Computed values

formula, symmetry, system, measured, functional, result
Be₂CN₃Rb, C2, temperature: 300, -, r²SCAN+rVV10, "proportion of heat-carrying phonon scattering due to four-phonon interactions in an r2SCAN BTE calculation at 300 K 13 %; phonon mean free path at which the normalized cumulative κ_L reaches 0.5 (BTE with r2SCAN, T = 300 K) 22.5 nm"
As₄S₃Se₂, P2₁/m, -, -, r²SCAN+rVV10, enthalpy of formation -0.14 eV/atom
TlGa2F7, I4/mmm, -, -, HSE06, theoretical energy band gap 2.08 eV
Li4Pt5O12, P2/m, -, -, r²SCAN, volume 10.9 A^3/atom
MnTcO3, R32, -, -, HSE06, magnetic moment per atom 0.00 Bohr magnetons per atom
AsPaTe, I4/mmm, -, -, r²SCAN+rVV10, enthalpy of formation -1.06 eV/atom
BaCs₂I₄, Imma, spin polarisation off, -, PBE, enthalpy of formation -1.66 eV/atom
Os2Be, I4/mmm, -, -, PBE, volume 12.1 A^3/atom
CsI₃Sn, Pnma, -, -, r²SCAN, theoretical energy band gap 0.88 eV
AsPdSe, P2₁3, -, "AsPdSe (kalungaite, Pa-3): density 7.59 g/cm³ (calculated from X-ray cell, natural mineral)", PBE, D_calc 7.33 g/cc; energy above the convex hull of competing phases -50 meV/atom; cohesion energy 3.46 eV/atom; D(E_F) 0.52 per eV per atom
AuCl₃Cs, P4₂/n, -, -, HSE06, theoretical energy band gap 2.41 eV
B₂CoMn, P2₁/m, -, -, r²SCAN, D_calc 7.01 g/cc; energy above the convex hull of competing phases 70 meV/atom; cohesion energy 5.39 eV/atom; D(E_F) 0.38 per eV per atom
Cs2PbSn, C2/c, -, -, r²SCAN, enthalpy of formation -0.40 eV/atom
B3PO3, R3, -, -, r²SCAN, volume 13.6 A^3/atom
H₃O₃V, Cc, -, -, r²SCAN, enthalpy of formation -1.60 eV/atom
Li₂P₄Th₃, R-3m, -, -, r²SCAN+rVV10, enthalpy of formation -1.44 eV/atom